First-principles data

| formula | system | functional | remark | E(parent bulk) − E(monoclinic P21/c bulk) [meV per cation] |
|---|---|---|---|---|
| free-standing (101) slab of polar orthorhombic (Pca21) Hf0.5Zr0.5O2 with 8 cation layers | slab with 3 additional O per side in a 37 Å² cell forming surface peroxide, c as the polar axis, Hf planes alternating with Zr planes | one-shot HSE06 on r2SCAN+rVV10 orbitals and geometries | not checked against measurements | 66.1 |